Computed values

DFT (r2SCAN) predicts that ZrTiB₄ (space group P6/mmm, #191) has a formation energy of -1.07 eV per atom.
DFT (r2SCAN) predicts that Sn₂Si₃ (space group R3̄m, #166) has a formation energy of 0.15 eV per atom.
r2SCAN+rVV10 predicts that hafnium germanate (space group P4̄2₁m, #113) has a formation energy of -2.77 eV per atom.
r2SCAN+D3(BJ) gives ZnAu₂SiO₄ (space group I4̄, #82) (remark: doubtful: it includes the strain energy of another functional's geometry) a formation energy of -1.27 eV per atom.
PET-OMAD-S (machine-learned potential) predicts that CdGePAs (space group I2₁2₁2₁, #24) has a formation energy of -0.07 eV per atom.
DFT-PBEsol gives SnCdHg3S5 (space group R3m) a formation energy of -0.27 eV per atom.
DFT (r2SCAN) gives Cu₇Ir (space group P4/mmm, #123) a formation energy of 0.05 eV per atom.
DFT (r2SCAN) predicts that WKRb₂S₄ (space group I4̄2m, #121) has a formation energy of -1.14 eV per atom.
SevenNet-l3i5 (machine-learned potential) predicts that Rb2SnTeO6 (space group R3) has a formation energy of -1.50 eV per atom.
HSE06+D3(BJ) predicts that InGa3TeSe2S (space group Cm) has a formation energy of -0.59 eV per atom.
DFT (r2SCAN) predicts that In₂PBi (space group I4̄2d, #122) has a formation energy of -0.19 eV per atom.
AM05 predicts that Sn₅Mg (space group P6̄2m, #189) has a formation energy of -0.04 eV per atom.
PET-OMat-S (machine-learned potential) predicts that NaCdSb (space group P4/nmm) has a formation energy of -0.30 eV per atom.
optPBE-vdW predicts that VAlGe (space group P4/nmm, #129) has a formation energy of -0.24 eV per atom.
DFT-PBEsol predicts that Ta4CO3 (space group Pm-3m) has a formation energy of -0.99 eV per atom.
rev-vdW-DF2 predicts that Rb₂Ca₂SbBi (space group P4mm, #99) has a formation energy of -0.79 eV per atom.